Simulation summary

[r2SCAN meta-GGA] barium calcium tungsten oxide BaCaW2O8 (I-4), P = 5 GPa (remark: doubtful): directional harmonic mean hole mass ⟨1/mh*⟩⁻¹ = 1.919 m_e
[LDA+U] Sn2SbTaO6 (Amm2): directional harmonic mean hole mass ⟨1/mh*⟩⁻¹ = 0.650 m_e